Calculated properties

When the (100) surface of CsAsF4 (C2) (19.0 Å film) is calculated with HSE06, the calculated E_g (direct) is 6.320 eV.
When a ScNbCo2Sb2(1 1 0) slab (Pmn2_1, No. 31) (d_slab = 11.3 Å) is calculated with rVV10, the electron affinity is 4.0 eV.
When a neutral H interstitial in Hf2Ir5Pt (Pbam, No. 55) (32-atom cell, μ_i = μ_i(pure element)) is calculated with PET-MAD-S 1.6 (machine-learned potential), the defect formation energy is 0.2 eV.
We ran PBEsol on an AuAg4In(11-20) slab (P3m1, No. 156) (d_slab = 7.4 Å) and found that its WF is 4.3 eV.